Computed values

[r²SCAN] Ge9Si [R3m]: bulk elastic modulus = 74 GPa
[r²SCAN] ThIrSb [F-43m]: formation energy per atom = -1.05 eV/atom
[Boltzmann equation in PET-MAD, on a structure that the potential relaxed and DFT didn't] TaAg3Te4 [P-43m], temperature: 300: direction-averaged lattice thermal conductivity at 300 K from the phonon BTE with a machine-learning interatomic potential = 0.67 W m-1 K-1, lattice thermal conductivity (LTC) along the highest-LTC direction, MLFF-based BTE, 300 K = 0.67 W m-1 K-1, Boltzmann-transport lattice thermal conductivity κ_l along the poorest-conducting direction at 300 K from a machine-learned force field = 0.67 W m-1 K-1, κ_L anisotropy (max/min) at 300 K from the phonon BTE with an ML potential = 1.00, κ_L,avg (300 K, isotopically pure, BTE, MLIP) = 0.67 W m-1 K-1, mean relative phonon linewidth at 300 K (BTE, machine-learning potential) = 4.83 %
[r²SCAN] BiCu3La3Sb3 [C2]: formation energy per atom = -0.91 eV/atom
[r²SCAN] CuBS2 [P-4m2], (110) surface: surface energy per unit area = 0.39 J m-2
[r²SCAN] AlO2H [R3m]: static dielectric constant = 7.2
[r²SCAN] Ti2YLiO6 [Pmc21]: bulk elastic modulus = 152 GPa
[linear response in PBEsol, with spin-orbit coupling] BiNb6 [P4/nmm]: electron-phonon coupling constant λ including spin-orbit coupling = 1.03
[strained cells' levels (r2SCAN, without spin-orbit coupling)] IrRhTiHfLi2GeSi [R3m], temperature: 900, bands: hse06, carriers: holes, doping: 19: hole deformation potential = 1.6 eV
[an optimally tuned hybrid (PBE-based)] AlLi2BTe4 [I-4]: optimally tuned short-range exact-exchange fraction = 37.0 %, spread Ω of the Wannier function used in the optimal tuning = 3.09 Å²
[r²SCAN] Ga4SnO8 [C2/m]: volume per atom = 11.6 Å3/atom
[r²SCAN] Os2CoBa4O12 (0001) [R-3m]: workfunction = 3.41 eV